Simulation summary

According to DFT-r2SCAN, GaB2As3 (P63mc) (-0.5% biaxial strain in the (0001) plane) has a lattice constant a of 3.547 Å, a lattice constant c of 18.03 Å, a density of 5.345 g/cm³, a mean distance to the nearest neighbour of 2.137 Å, a shortest distance from As to its first shell of neighbours of 2.077 Å and a longest distance from As to its first shell of neighbours of 2.428 Å.